| crystal | symmetry | system | method | result |
|---|---|---|---|---|
| Th3As2Se | No. 71 | spin-orbit: if heavy | Ziman's formula (on r²SCAN's electron-phonon coupling, with PBEsol's spin-orbit correction) | temperature coefficient of the phonon-limited resistivity at 300 K (r2SCAN, with any spin-orbit correction) 0.345 % per K |
| MgP4Te | Pmn21 | - | r²SCAN+rVV10 | ρ_calc 3.37 g/cm3; E_compound − E_competing phases 62 meV per atom; cohesive energy Ec 3.37 eV/atom |